Computed values

Crystal & System & Functional & Remark & Energy of the transition state less that on the clean surface, both relative to the gas [eV] \\
\hline
ethyl-to-ethylene step CpRu(CO)2Et* → CpRu(CO)2(C2H4)* + H* on Ru(10-15) with a precoverage of 4.1 C$_{2}$H$_{5}$ per square nanometre & 1.69 nm² cell & RPBE//rev-vdW-DF2 & it binds differently on the clean surface & 1.75 \\
reaction Cu(dmap)2* → Cu(CH3N(CH3)CH2C(CH3)O)(dmap)* + H* on Al-terminated θ-CuAl2(001) precovered with 16.4 H per nm² & 1.83 nm² cell, dmap: 1-dimethylamino-2-propoxide & RPBE//rev-vdW-DF2 & the saddle has no imaginary mode on a rigid slab; the surface itself rearranges; the layer rearranges into a higher form than its reference, and a lower one may exist; may include a further rebuilding of the surface; the clean surface was searched harder than the layer & 2.73 \\
surface step SiH$_{2}$I$_{2}$* → SiHI$_{2}$* + H* on the Si-terminated (011) facet of MnP-structured RhSi (axis convention b < a < c) at 12.6 Si/nm² precoverage & 1.58 nm² cell & r2SCAN+rVV10//rev-vdW-DF2 & the same calculation in rev-vdW-DF2 missed its lab check on clean surfaces' barriers; the search may have missed a lower arrangement of the layer; it binds differently on the clean surface; the clean surface's value is doubtful & 0.44 \\
the reaction MoH2Cp2* → MoH2(cyclo[CCHCHCHCH])(Cp)* + H* on Mo(110) precovered with 10.3 CO per nm² & 1.75 nm² cell & r2SCAN+rVV10//rev-vdW-DF2 & the same calculation in rev-vdW-DF2 missed its lab check on clean surfaces' barriers; the barrier may be far too high, as the path may not begin at the reactant's lowest pose & 2.45 \\
elementary step *CH$_{3}$CH(CH$_{3}$)OH → *CH$_{3}$CH(CH$_{3}$)O + *H on Ir(111) in the presence of 1.9 adsorbed MeCp per nm² & 1.61 nm² cell & r2SCAN+rVV10//rev-vdW-DF2 & the same calculation in rev-vdW-DF2 missed its lab check on clean surfaces' barriers; it binds differently on the clean surface; the clean surface's cell may differ in width & 0.13 \\
SiH$_{3}$N(CH$_{3}$)$_{2}$* → SiH$_{2}$N(CH$_{3}$)$_{2}$* + H* over Si-terminated NbSi$_{2}$(10-12) in the presence of 7.8 CH$_{3}$ per nm² & 1.53 nm² cell & r2SCAN+rVV10//rev-vdW-DF2 & the same calculation in rev-vdW-DF2 missed its lab check on clean surfaces' barriers; the surface itself rearranges; may include a further rebuilding of the surface; getting through the layer probably has a higher barrier; it binds differently on the clean surface & 1.90 \\
dissociation of SiH$_{3}$N(CH$_{3}$)$_{2}$* into SiH$_{2}$N(CH$_{3}$)$_{2}$* and H* on the Si-terminated (112) surface of tetragonal MoSi$_{2}$ precovered with 16.9 Si/nm² & 1.24 nm² cell & r2SCAN+rVV10//rev-vdW-DF2 & the same calculation in rev-vdW-DF2 missed its lab check on clean surfaces' barriers; the layer has a lower arrangement that the search missed; the surface itself rearranges; the layer rearranges into a lower form than its reference; it binds differently on the clean surface & 0.73 \\
H$_{2}$O* → OH* + H* on Rh(211) precovered with 1.7 hfac nm⁻² & 1.78 nm² cell, hfac: hexafluoroacetylacetonate & rev-vdW-DF2 & this method missed its lab check on clean surfaces' barriers; the layer has a lower arrangement that the search missed; counts from the reactant's rearranged layer; the search may have missed a lower arrangement of the layer; the clean surface's cell may differ in width & 0.04 \\